Relaxed structures from a DFT study of interstitial Ni in GaAs (F-43m)

They can include metastable forms and reference structures, such as a clean host or a free molecule. Learned potentials proposed many of the starting structures, and made any amorphous part.

A periodic cell (As128Ga128Ni), relaxed in DD-r2SCAN (8.6% exact exchange):
257
Lattice="-11.3152 11.3152 11.3152 11.3152 -11.3152 11.3152 11.3152 11.3152 -11.3152" pbc="T T T"
Ga 11.315 8.486 -8.485
Ga 8.488 11.313 -8.486
As 7.071 7.072 -7.071
As 12.729 7.072 -7.071
As 9.902 9.899 -7.071
As 7.075 12.725 -7.071
Ga 5.657 5.657 -5.657
Ga 11.314 5.658 -5.657
Ga 8.487 8.485 -5.657
Ga 5.66 11.31 -5.658
As 7.073 4.244 -4.243
As 12.727 4.245 -4.242
As 9.901 7.072 -4.242
As 7.073 9.898 -4.244
As 4.25 12.72 -4.238
Ga 5.658 2.831 -2.829
Ga 11.315 2.828 -2.828
Ga 16.97 2.831 -2.828
Ga 2.827 5.658 -2.829
Ga 8.487 5.657 -2.828
Ga 14.142 5.659 -2.829
Ga 5.655 8.485 -2.832
Ga 11.313 8.488 -2.829
Ga 2.831 11.309 -2.826
Ga 8.484 11.317 -2.831
Ga 5.655 14.146 -2.826
As 1.416 1.414 -1.414
As 7.071 1.415 -1.414
As 12.729 1.413 -1.415
As 18.385 1.416 -1.414
As 4.242 4.243 -1.415
As 9.902 4.242 -1.413
As 15.557 4.244 -1.414
As 7.067 7.071 -1.42
As 12.728 7.073 -1.415
As 4.244 9.897 -1.413
As 9.897 9.904 -1.418
As 1.419 12.72 -1.407
As 7.07 12.731 -1.415
As 4.236 15.565 -1.421
As 1.418 18.383 -1.39
Ga 0 0.001 -0.001
Ga 5.663 0.001 0.006
Ga 11.314 0 0
Ga 16.973 0 0
Ga 2.827 2.831 0.001
Ga 8.486 2.829 0.001
Ga 14.142 2.828 -0.002
Ga 0 5.657 0.001
Ga 5.655 5.658 -0.001
Ga 11.315 5.66 0.001
Ga 2.825 8.485 -0.002
Ga 8.476 8.49 -0.01
Ga 14.141 8.486 0.001
Ga -0.001 11.31 0.004
Ga 5.656 11.316 -0.001
Ga 2.831 14.146 -0.002
Ga 0.007 16.969 0.018
Ga 5.655 16.97 -0.002
Ga 2.832 19.794 0.018
As 1.413 -1.413 1.416
As 7.075 -1.415 1.419
As 12.729 -1.415 1.414
As 18.387 -1.415 1.415
As -1.414 1.414 1.415
As 4.243 1.415 1.415
As 9.901 1.414 1.415
As 15.558 1.414 1.414
As 1.414 4.244 1.416
As 7.07 4.244 1.413
As 12.731 4.243 1.415
As -1.415 7.072 1.414
As 4.237 7.07 1.41
As 9.889 7.076 1.399
As 15.558 7.07 1.415
As 1.413 9.898 1.416
As 7.068 9.903 1.412
As -1.414 12.725 1.419
As 4.242 12.731 1.413
As 1.419 15.551 1.425
As -1.416 18.388 1.416
Ga 5.661 -2.828 2.834
Ga 11.316 -2.829 2.83
Ga 16.972 -2.829 2.829
Ga 2.828 0.001 2.83
Ga 8.488 0 2.832
Ga 14.143 -0.001 2.828
Ga -0.001 2.829 2.829
Ga 5.658 2.829 2.829
Ga 11.315 2.83 2.828
Ga 16.978 2.823 2.828
Ga 14.178 5.623 2.833
Ga -2.829 5.658 2.828
Ga 2.829 5.657 2.831
Ga 8.479 5.669 2.822
Ga 0 8.485 2.83
Ga 5.647 8.49 2.819
Ga 11.303 8.498 2.801
Ga -2.829 11.313 2.832
Ga 2.825 11.317 2.827
Ga 8.485 11.316 2.828
Ga -0.001 14.14 2.834
Ga 5.656 14.145 2.828
Ga -2.831 16.973 2.83
Ga 2.831 16.97 2.835
As 7.073 -4.242 4.246
As 12.729 -4.244 4.244
As 4.242 -1.414 4.243
As 9.902 -1.416 4.245
As 15.557 -1.414 4.243
As 1.414 1.415 4.244
As 7.072 1.414 4.244
As 12.728 1.413 4.242
As -1.415 4.244 4.243
As 4.244 4.242 4.245
As 9.89 4.245 4.233
As -4.242 7.072 4.242
As 1.414 7.072 4.244
As 7.056 7.076 4.232
As 12.728 7.073 4.175
As -1.414 9.899 4.245
As 4.239 9.904 4.24
As 9.899 9.902 4.243
As -4.243 12.729 4.244
As 1.413 12.728 4.246
As 7.068 12.732 4.241
As -1.415 15.559 4.243
As 4.244 15.557 4.247
As 15.574 4.227 4.263
Ga 8.458 8.498 5.646
Ga 5.655 -5.654 5.659
Ga 11.313 -5.657 5.656
Ga 2.827 -2.828 5.658
Ga 8.487 -2.829 5.659
Ga 14.143 -2.829 5.657
Ga 0.001 -0.001 5.658
Ga 5.657 0 5.658
Ga 11.315 -0.001 5.658
Ga -2.825 2.825 5.657
Ga 2.828 2.828 5.658
Ga 8.485 2.83 5.658
Ga 14.148 2.811 5.666
Ga 11.312 5.611 5.655
Ga -5.64 5.653 5.666
Ga 0 5.658 5.657
Ga 5.657 5.66 5.658
Ga -2.828 8.486 5.658
Ga 2.828 8.488 5.656
Ga -5.66 11.316 5.658
Ga 0 11.314 5.659
Ga 5.647 11.325 5.654
Ga -2.829 14.144 5.658
Ga 2.825 14.146 5.659
Ni 11.95 7.851 6.293
As 7.067 -7.067 7.074
As 12.728 -7.071 7.071
As 4.241 -4.241 7.073
As 9.901 -4.244 7.072
As 15.556 -4.244 7.07
As 1.414 -1.415 7.073
As 7.071 -1.415 7.072
As 12.729 -1.415 7.073
As -1.412 1.413 7.072
As 4.242 1.413 7.072
As 9.899 1.413 7.072
As -4.234 4.236 7.077
As 1.415 4.245 7.07
As 7.072 4.243 7.074
As 12.733 4.219 7.077
As -7.049 7.068 7.077
As -1.414 7.072 7.073
As 4.242 7.073 7.071
As 9.832 7.073 7.071
As -4.242 9.902 7.072
As 1.414 9.9 7.072
As 7.056 9.912 7.068
As -7.073 12.729 7.074
As -1.415 12.73 7.072
As 4.237 12.734 7.074
Ga 11.315 -8.487 8.485
Ga 8.487 -5.658 8.487
Ga 5.657 -2.829 8.487
Ga 11.314 -2.829 8.486
Ga 2.829 -0.002 8.487
Ga 8.484 -0.001 8.487
Ga 0.001 2.831 8.483
Ga 5.655 2.828 8.486
Ga 11.323 2.811 8.491
Ga 8.49 5.623 8.521
Ga -2.823 5.655 8.489
Ga 2.828 5.659 8.486
Ga 14.132 5.669 8.475
Ga -5.64 8.478 8.491
Ga 0 8.487 8.486
Ga 5.657 8.486 8.485
Ga 11.312 8.489 8.533
Ga -8.452 11.311 8.521
Ga -2.829 11.317 8.487
Ga 2.829 11.314 8.487
Ga 8.479 11.322 8.475
As 9.902 -7.073 9.902
As 7.073 -4.243 9.9
As 12.727 -4.244 9.899
As 4.244 -1.416 9.902
As 9.9 -1.414 9.9
As 1.415 1.419 9.896
As 7.071 1.414 9.901
As -1.411 4.242 9.902
As 4.242 4.244 9.9
As 9.92 4.227 9.917
As -4.234 7.067 9.908
As 1.415 7.074 9.899
As 7.072 7.07 9.901
As -7.057 9.881 9.917
As -1.415 9.901 9.9
As 4.244 9.899 9.902
As 9.89 9.911 9.899
Ga 8.486 -8.487 11.315
Ga 5.658 -5.657 11.313
Ga 8.486 -2.829 11.315
Ga -0.004 0.01 11.305
Ga 5.657 0 11.316
Ga -2.831 2.83 11.314
Ga 2.828 2.831 11.314
Ga 8.485 2.823 11.321
Ga 0.001 5.661 11.313
Ga 5.655 5.658 11.316
Ga -2.825 8.487 11.319
Ga 2.828 8.486 11.316
Ga 8.485 8.486 11.314
As 7.071 -7.072 12.729
As 1.409 -1.403 12.715
As 7.072 -1.415 12.73
As -1.418 1.417 12.727
As 4.242 1.416 12.729
As -4.245 4.244 12.729
As 1.415 4.249 12.725
As 7.071 4.243 12.73
As -7.065 7.067 12.74
As -1.412 7.073 12.731
As 4.242 7.072 12.731
Ga 5.655 -2.829 14.143
Ga 2.817 0.007 14.137
Ga -0.004 2.839 14.135
Ga 5.657 2.828 14.145
Ga -2.832 5.66 14.142
Ga 2.829 5.657 14.146
As 4.24 -1.404 15.548
As 1.409 1.43 15.547
As -1.418 4.247 15.555
As 4.244 4.242 15.56
Ga 2.875 -2.826 16.97
Ga -0.013 0.028 16.961
Ga -2.839 2.839 16.969
Ga 2.826 2.828 16.973
As 1.413 -1.346 18.387
As -1.426 1.43 18.383

A periodic cell (As128Ga128Ni, charge +1, net moment 1 μB), relaxed in r2SCAN:
257
Lattice="-11.3358 11.3358 11.3358 11.3358 -11.3358 11.3358 11.3358 11.3358 -11.3358" pbc="T T T"
Ga 11.335 8.511 -8.502
As 12.753 7.094 -7.085
As 9.917 9.923 -7.085
As 7.078 12.752 -7.079
Ga 11.346 5.683 -5.659
Ga 8.503 8.504 -5.671
Ga 5.663 11.333 -5.662
Ga 8.502 14.167 -5.668
As 4.251 7.082 -4.251
As 7.087 9.918 -4.251
As 7.081 4.252 -4.249
As 9.917 7.088 -4.249
As 4.241 12.751 -4.238
Ga 2.837 5.661 -2.836
Ga 8.505 5.664 -2.834
Ga 14.172 5.664 -2.84
Ga 5.681 8.489 -2.842
Ga 11.339 8.502 -2.834
Ga 2.847 11.322 -2.806
Ga 8.509 11.332 -2.836
Ga 5.682 14.159 -2.843
As 1.416 1.417 -1.415
As 4.252 4.247 -1.416
As 9.922 4.247 -1.422
As 15.583 4.248 -1.42
As 1.417 7.076 -1.417
As 7.09 7.079 -1.415
As 12.753 7.079 -1.423
As 4.267 9.903 -1.415
As 9.922 9.917 -1.416
As 1.416 12.753 -1.362
As 7.094 12.752 -1.417
As 4.284 15.621 -1.442
As 1.415 18.43 -1.417
Ga -0.003 0.003 0.001
Ga 5.673 0.002 -0.001
Ga 11.336 0.001 0
Ga 16.999 0.003 -0.003
Ga 2.836 2.831 0.001
Ga 8.505 2.831 -0.003
Ga 14.168 2.833 0
Ga 19.831 2.832 -0.001
Ga -0.001 5.659 0.001
Ga 5.673 5.66 -0.002
Ga 11.338 5.664 -0.003
Ga 16.997 5.662 0.002
Ga 2.849 8.484 -0.014
Ga 8.51 8.496 -0.003
Ga 14.167 8.496 -0.001
Ga 5.687 11.32 -0.013
Ga 2.903 14.239 -0.017
As 1.416 -1.412 1.417
As 7.089 -1.413 1.418
As 12.752 -1.414 1.417
As 18.415 -1.413 1.416
As 4.256 1.417 1.417
As 9.92 1.417 1.417
As 15.584 1.417 1.417
As 21.248 1.417 1.417
As 1.416 4.246 1.417
As 7.089 4.247 1.416
As 12.752 4.249 1.417
As 18.415 4.247 1.418
As 4.253 7.075 1.418
As 9.923 7.08 1.416
As 15.582 7.08 1.418
As 1.416 9.895 1.417
As 7.095 9.916 1.418
As 12.752 9.913 1.417
Ni 1.413 12.753 1.417
As 4.276 12.753 1.417
As 1.416 15.611 1.417
Ga 5.673 -2.826 2.837
Ga 11.338 -2.83 2.837
Ga 16.997 -2.828 2.832
Ga 2.836 0.003 2.833
Ga 8.505 0.003 2.837
Ga 14.168 0.001 2.834
Ga 19.831 0.002 2.836
Ga -0.003 2.831 2.833
Ga 5.673 2.832 2.835
Ga 11.336 2.833 2.834
Ga 16.999 2.831 2.837
Ga 2.833 5.659 2.834
Ga 8.507 5.662 2.832
Ga 14.166 5.664 2.837
Ga -0.017 8.484 2.848
Ga 5.686 8.483 2.821
Ga 11.337 8.496 2.836
Ga 8.511 11.336 2.834
Ga 5.687 14.186 2.847
Ga 2.849 17.022 2.848
Ga 2.903 11.267 2.852
Ga -0.071 14.24 2.852
As 7.09 -4.245 4.249
As 1.416 1.417 4.249
As -1.434 9.903 4.249
As 1.416 12.753 4.196
As 4.267 15.603 4.249
As 12.753 -4.245 4.257
As 18.412 -4.243 4.252
As 4.252 -1.413 4.25
As 9.922 -1.413 4.256
As 15.583 -1.414 4.254
As 7.09 1.418 4.257
As 12.752 1.417 4.253
As -1.419 4.247 4.25
As 4.251 4.247 4.25
As 9.921 4.248 4.254
As 15.582 4.247 4.256
As 1.415 7.076 4.251
As 7.092 7.078 4.252
As 12.751 7.079 4.257
As 4.284 9.885 4.276
As 9.922 9.918 4.251
As 7.094 12.754 4.251
As -1.452 15.621 4.277
Ga -0.014 11.323 5.641
Ga 2.847 14.183 5.64
Ga 5.681 -5.655 5.676
Ga 11.339 -5.668 5.668
Ga 2.837 -2.827 5.67
Ga 8.505 -2.83 5.668
Ga 14.172 -2.83 5.674
Ga 0.001 0.001 5.667
Ga 5.667 0.003 5.668
Ga 11.339 0.004 5.673
Ga 2.832 2.833 5.667
Ga 8.505 2.837 5.674
Ga 14.166 2.831 5.673
Ga -0.005 5.661 5.67
Ga 5.665 5.666 5.665
Ga 11.332 5.664 5.674
Ga 16.999 5.664 5.669
Ga -2.848 8.489 5.676
Ga 2.823 8.487 5.677
Ga 8.503 8.504 5.665
Ga 14.166 8.502 5.668
Ga 5.682 11.347 5.677
Ga -2.85 14.159 5.677
As 7.087 -7.084 7.085
As 12.752 -7.087 7.085
As 9.917 -4.254 7.083
As 4.251 -4.248 7.085
As 1.416 -1.415 7.085
As 7.081 -1.418 7.083
As 12.755 -1.408 7.098
As -1.416 1.417 7.085
As 4.248 1.417 7.085
As 9.927 1.419 7.098
As 1.416 4.249 7.085
As 12.75 4.242 7.098
As -4.248 4.252 7.083
As 7.081 4.252 7.085
As -7.084 7.088 7.083
As -1.418 7.082 7.085
As 4.252 7.082 7.087
As 9.918 7.088 7.085
As -4.255 9.918 7.085
As 1.414 9.928 7.072
As 7.088 9.918 7.087
As -1.409 12.75 7.072
As 4.241 12.755 7.072
As 1.419 15.578 7.072
Ga 11.337 -8.503 8.503
Ga 8.503 -5.67 8.505
Ga 5.665 -2.832 8.505
Ga 11.346 -2.849 8.493
Ga 2.832 0.002 8.503
Ga 8.486 0.011 8.493
Ga 0.001 2.833 8.503
Ga 5.66 2.838 8.5
Ga 11.322 2.847 8.529
Ga -2.833 5.666 8.505
Ga 2.83 5.668 8.502
Ga 8.488 5.681 8.494
Ga 14.158 5.683 8.493
Ga -5.67 8.504 8.505
Ga -0.004 8.506 8.496
Ga 5.663 8.506 8.501
Ga 11.331 8.509 8.5
Ga -8.504 11.337 8.503
Ga -2.83 11.333 8.496
Ga 2.83 11.339 8.497
Ga 8.502 11.339 8.502
Ga -5.669 14.166 8.502
Ga 0.003 14.166 8.497
Ga 5.663 14.173 8.496
As 9.917 -7.089 9.919
As 7.077 -4.258 9.918
As 9.884 -1.451 9.893
As 4.246 -1.418 9.919
As 1.416 1.417 9.921
As 7.074 1.418 9.919
As -1.414 4.252 9.919
As 4.246 4.253 9.919
As 9.902 4.267 9.921
As -4.244 7.092 9.918
As 1.415 7.091 9.913
As 7.078 7.091 9.92
As -7.084 9.923 9.919
As -1.415 9.922 9.916
As 4.246 9.923 9.914
As 9.917 9.923 9.919
As -4.246 12.752 9.913
As 1.416 12.753 9.916
As 7.078 12.754 9.913
Ga 8.482 -2.853 11.349
Ga 11.264 -0.07 11.318
Ga 0.003 -0.002 11.337
Ga 5.658 0 11.336
Ga -2.825 2.834 11.336
Ga 2.83 2.836 11.337
Ga 8.482 2.85 11.322
Ga -5.65 5.687 11.349
Ga 0.001 5.674 11.334
Ga 5.658 5.674 11.333
Ga 11.319 5.686 11.322
Ga -8.502 8.511 11.336
Ga -2.829 8.508 11.338
Ga 2.83 8.506 11.333
Ga 8.496 8.51 11.333
As 9.915 -4.261 12.752
As 7.073 -1.42 12.752
As -1.413 1.417 12.753
As 4.245 1.417 12.753
As 9.893 1.417 12.753
As -4.241 4.254 12.752
As 1.416 4.257 12.753
As 7.073 4.254 12.754
As -7.083 7.095 12.752
As -1.413 7.09 12.754
As 4.246 7.09 12.752
As 9.915 7.095 12.754
Ga 8.496 -5.676 14.172
Ga 5.658 -2.839 14.172
Ga 2.83 -0.002 14.169
Ga 8.482 -0.016 14.183
Ga 0.003 2.836 14.169
Ga 5.658 2.834 14.169
Ga -2.826 5.674 14.172
Ga 2.831 5.674 14.171
Ga 8.482 5.687 14.157
As 7.078 -4.257 15.585
As 4.246 -1.419 15.586
As 1.416 1.417 15.585
As 7.074 1.416 15.587
As -1.414 4.253 15.586
As 4.246 4.252 15.587
Ga 0.001 0.001 17.003
Ga 5.66 -0.004 17.006
Ga -2.827 2.838 17.006
Ga 2.832 2.833 17.003
Ga 5.665 5.666 17.001
As 1.416 -1.415 18.421
As -1.416 1.417 18.421
As 4.248 1.417 18.421

A periodic cell (As128Ga128Ni), relaxed in r2SCAN:
257
Lattice="-11.3358 11.3358 11.3358 11.3358 -11.3358 11.3358 11.3358 11.3358 -11.3358" pbc="T T T"
Ga 11.336 8.501 -8.5
Ga 8.504 11.333 -8.502
As 7.084 7.085 -7.084
As 12.752 7.085 -7.084
As 9.92 9.917 -7.083
As 7.088 12.749 -7.084
Ga 5.668 5.668 -5.667
Ga 11.334 5.669 -5.668
Ga 8.502 8.5 -5.667
Ga 5.671 11.331 -5.668
As 7.086 4.252 -4.251
As 9.919 7.085 -4.25
As 7.086 9.916 -4.251
As 12.75 4.253 -4.25
As 4.258 12.742 -4.246
Ga 5.668 2.836 -2.835
Ga 11.335 2.834 -2.834
Ga 17.001 2.836 -2.834
Ga 8.503 5.667 -2.833
Ga 14.168 5.669 -2.834
Ga 5.665 8.5 -2.837
Ga 11.333 8.504 -2.834
Ga 2.836 11.33 -2.831
Ga 8.499 11.338 -2.837
Ga 5.666 14.172 -2.831
As 1.418 1.416 -1.417
As 7.084 1.418 -1.417
As 12.752 1.415 -1.417
As 18.419 1.418 -1.417
As 4.249 4.251 -1.418
As 9.92 4.25 -1.415
As 15.585 4.252 -1.417
As 7.08 7.083 -1.422
As 12.751 7.086 -1.417
As 4.251 9.915 -1.416
As 9.915 9.922 -1.421
As 1.421 12.742 -1.409
As 7.083 12.754 -1.417
As 4.243 15.594 -1.424
As 1.421 18.416 -1.392
Ga 0 0.001 -0.001
Ga 5.673 0.001 0.006
Ga 11.335 0 0
Ga 17.004 0 0
Ga 2.832 2.836 0.001
Ga 8.502 2.834 0.001
Ga 14.168 2.833 -0.002
Ga 0 5.668 0.001
Ga 5.666 5.668 -0.001
Ga 11.335 5.67 0
Ga 2.83 8.5 -0.002
Ga 8.491 8.506 -0.01
Ga 14.167 8.502 0
Ga -0.001 11.331 0.004
Ga 5.666 11.337 -0.001
Ga 2.836 14.172 -0.002
Ga 0.008 16.999 0.019
Ga 5.666 17.001 -0.002
Ga 2.838 19.829 0.019
As 1.416 -1.416 1.419
As 7.088 -1.418 1.421
As 12.752 -1.417 1.417
As 18.421 -1.418 1.418
As -1.417 1.416 1.418
As 4.25 1.418 1.417
As 9.919 1.417 1.418
As 15.586 1.417 1.417
As 1.416 4.252 1.419
As 7.083 4.251 1.416
As 12.754 4.251 1.418
As -1.417 7.085 1.417
As 4.245 7.083 1.412
As 9.906 7.089 1.402
As 15.586 7.083 1.418
As 1.416 9.916 1.418
As 7.081 9.922 1.414
As -1.417 12.749 1.421
As 4.25 12.754 1.416
As 1.421 15.579 1.428
As -1.419 18.421 1.419
Ga 5.671 -2.833 2.839
Ga 11.337 -2.834 2.835
Ga 17.003 -2.834 2.834
Ga 2.833 0.001 2.835
Ga 8.504 0 2.837
Ga 14.169 -0.001 2.833
Ga -0.001 2.834 2.834
Ga 5.668 2.834 2.835
Ga 11.336 2.836 2.834
Ga 17.009 2.828 2.833
Ga 14.205 5.632 2.839
Ga -2.834 5.668 2.833
Ga 2.834 5.667 2.836
Ga 8.494 5.68 2.827
Ga 0 8.5 2.835
Ga 5.657 8.506 2.824
Ga 11.323 8.514 2.805
Ga -2.834 11.333 2.837
Ga 2.83 11.338 2.832
Ga 8.501 11.337 2.833
Ga -0.001 14.166 2.839
Ga 5.666 14.171 2.833
Ga -2.836 17.004 2.835
Ga 2.836 17.001 2.84
As 12.752 1.415 4.25
As 9.908 4.254 4.241
As -4.25 7.085 4.25
As 7.069 7.089 4.239
As 12.751 7.086 4.182
As 4.246 9.922 4.248
As 7.081 12.756 4.248
As 7.086 -4.25 4.254
As 12.752 -4.251 4.252
As 4.25 -1.416 4.251
As 9.92 -1.418 4.253
As 15.586 -1.417 4.251
As 1.416 1.418 4.252
As 7.085 1.417 4.252
As 15.603 4.235 4.272
As -1.418 4.252 4.251
As 4.252 4.25 4.253
As 1.417 7.085 4.252
As -1.416 9.917 4.253
As 9.918 9.919 4.251
As -4.251 12.752 4.252
As 1.416 12.752 4.254
As -1.418 15.587 4.251
As 4.251 15.586 4.255
Ga 5.665 -5.664 5.67
Ga 11.333 -5.668 5.666
Ga 2.833 -2.833 5.668
Ga 8.502 -2.834 5.67
Ga 14.168 -2.834 5.667
Ga 0.001 -0.001 5.668
Ga 5.667 0 5.668
Ga 11.336 -0.001 5.669
Ga -2.83 2.83 5.668
Ga 2.834 2.834 5.668
Ga 8.501 2.836 5.669
Ga 14.174 2.815 5.676
Ga 11.333 5.62 5.666
Ga -5.649 5.663 5.676
Ga 0 5.669 5.667
Ga 5.668 5.67 5.668
Ga -2.833 8.501 5.669
Ga 2.833 8.504 5.666
Ga 8.472 8.514 5.656
Ga -5.67 11.336 5.669
Ga 0 11.335 5.67
Ga 5.657 11.346 5.664
Ga -2.834 14.17 5.668
Ga 2.83 14.172 5.67
Ni 11.969 7.868 6.302
As 7.08 -7.079 7.087
As 12.751 -7.084 7.084
As 9.919 -4.251 7.085
As 15.584 -4.252 7.083
As 4.248 -4.249 7.086
As 1.417 -1.417 7.086
As 7.084 -1.417 7.085
As 12.752 -1.418 7.085
As -1.415 1.416 7.084
As 4.25 1.415 7.085
As 9.917 1.415 7.085
As -4.241 4.243 7.09
As 12.757 4.226 7.09
As 1.417 4.253 7.083
As 7.085 4.251 7.087
As -7.061 7.08 7.09
As -1.417 7.085 7.085
As 4.25 7.086 7.084
As 9.849 7.086 7.084
As -4.25 9.92 7.085
As 1.417 9.919 7.085
As 7.069 9.931 7.081
As -7.086 12.752 7.087
As -1.417 12.753 7.085
As 4.245 12.758 7.087
Ga 11.335 -8.502 8.5
Ga 8.503 -5.668 8.503
Ga 14.168 -5.668 8.501
Ga 5.668 -2.834 8.502
Ga 11.334 -2.834 8.501
Ga 2.834 -0.001 8.503
Ga 8.5 -0.001 8.502
Ga 0.001 2.837 8.499
Ga 5.665 2.833 8.501
Ga 11.344 2.815 8.507
Ga 8.506 5.632 8.538
Ga -2.828 5.665 8.505
Ga 2.833 5.669 8.501
Ga 14.157 5.68 8.49
Ga -5.649 8.494 8.507
Ga 0 8.503 8.501
Ga 5.668 8.502 8.5
Ga 11.333 8.504 8.55
Ga -8.467 11.331 8.538
Ga -2.834 11.337 8.502
Ga 2.834 11.334 8.503
Ga 8.494 11.343 8.49
As 9.92 -7.086 9.92
As 7.086 -4.251 9.918
As 12.75 -4.252 9.917
As 4.251 -1.419 9.92
As 9.918 -1.417 9.919
As 1.418 1.422 9.913
As 7.084 1.417 9.919
As -1.414 4.25 9.92
As 9.939 4.235 9.935
As 4.25 4.252 9.918
As -4.241 7.08 9.927
As 1.417 7.087 9.917
As 7.085 7.083 9.919
As -7.069 9.899 9.935
As -1.418 9.919 9.919
As 4.252 9.917 9.92
As 9.908 9.929 9.916
Ga 8.502 -8.502 11.336
Ga 5.668 -5.667 11.334
Ga 8.501 -2.834 11.336
Ga -0.004 0.01 11.325
Ga 5.667 0 11.337
Ga -2.836 2.835 11.335
Ga 2.833 2.836 11.334
Ga 8.5 2.828 11.342
Ga 0.001 5.671 11.333
Ga 5.665 5.669 11.337
Ga -2.83 8.502 11.34
Ga 2.833 8.502 11.337
Ga 8.501 8.501 11.334
As 1.412 -1.405 12.737
As 1.418 4.257 12.748
As 7.084 -7.085 12.752
As 7.085 -1.417 12.754
As -1.42 1.42 12.75
As 4.25 1.418 12.752
As -4.253 4.251 12.752
As 7.084 4.251 12.753
As -7.078 7.08 12.763
As -1.415 7.086 12.754
As 4.25 7.085 12.755
Ga 5.666 -2.834 14.17
Ga 2.822 0.007 14.163
Ga -0.004 2.845 14.16
Ga 5.667 2.833 14.17
Ga -2.837 5.671 14.168
Ga 2.834 5.667 14.172
As 4.247 -1.407 15.577
As 1.412 1.433 15.575
As 4.251 4.25 15.589
As -1.421 4.255 15.584
Ga 2.881 -2.832 17.002
Ga -0.013 0.029 16.991
Ga -2.845 2.845 17
Ga 2.831 2.834 17.004
As 1.415 -1.348 18.419
As -1.43 1.433 18.416
